amorphous Al2SiO5, reaction Al-O + HCl → Al-Cl + H-O of one molecule with one Al-O bond, at one 1.75 Å bond picked as typical, with the attacked Al bonded to 4 O, and the leaving O to 1 Si and 2 Al at angles of 116° and 150° to the bond, at the transition state by r2SCAN+rVV10 (remark: a learned potential made the glass; the attacked bond doesn't fully break; a higher saddle may lie on the way) → attacked-Al Bader charge 2.48 e, net Bader charge on the departing O -1.63 e, partial charge (Bader) on the molecule's Cl -0.61 e, AIM charge on the hydrogen atom being transferred 0.47 e